When BO₄Sb(100) surface (space group I-4) (thickness t = 7.2 Å) is calculated with PBEsol, the surface energy is 1.14 J/m2.

We ran MACE-MPA-0+D3(BJ) (machine-learned potential) on a two-dimensional (2D) nanosheet of PtS₂Se₂Zr (space group Pm) (2 ML) and found that its cleavage energy is 0.59 J/m2.

We ran PBEsol on ordered Hf₀.₄Zr₀.₂Ti₀.₄N (space group C2/m) and found that its density of states within about 0.4 eV of the Fermi level is 0.385 states/eV per atom.

We ran PBE on zincblende carborundum(110) surface (H-passivated thin film, t = 20.1 Å) and found that its distance between the film's outermost nuclei other than H is 18.55 Å and its shortest distance between two atoms other than H is 1.875 Å.

We ran rVV10 on a two-dimensional (2D) nanosheet of orthorhombic germanium(II) sulfide (space group Pnma) (3 ML) (remark: doubtful: the k-mesh, or the interpolation on it, may be too coarse) and found that its cleavage energy is 0.53 J/m2.

When a neutral Se vacancy (V_Se) (6-fold site) in laitakarite (Bi₄Se₃) (28-atom supercell, Se-rich conditions) is calculated with r2SCAN+rVV10 (remark: doubtful: it includes the strain energy of another functional's geometry), the formation energy is 2.29 eV.

We ran r2SCAN+D3(BJ)-ATM on LuThAl6 (space group P-6m2) and found that its density of states within about 0.2 eV of the Fermi level is 0.207 states/eV per atom.

When a neutral Ga vacancy (site 2 of 4) in Ga4Al2N5P (space group P3m1) (36-atom cell, from the pure elements) is calculated with MACE-MPA-0 (machine-learned potential), the formation energy is 3.80 eV.

We ran PBEsol on B substituting for Si (B_Si) (next to 1 C) in CSi₇ (space group P-43m) (1/28 substitution) and found that its lattice constant a is 5.117 Å, its mean distance from the doped site to its nearest neighbour is 1.739 Å and its change in volume per atom is -2.863 %.

When a two-dimensional (2D) nanosheet of GeSSb₂Te₃ (space group R3m) (1-layer) is calculated with LDA (remark: doubtful), the ionization energy is 5.16 eV.

We ran PBE on Ga4AsP3 (space group P-43m) and found that its formation energy is -0.40 eV/atom.

We ran r2SCAN on a sheet of Zr4Se4TeS3 (remark: doubtful: it includes the strain energy of another functional's geometry) and found that its energy of mixing from ZrSeTe and ZrSeS as such sheets is 1.543 meV/atom.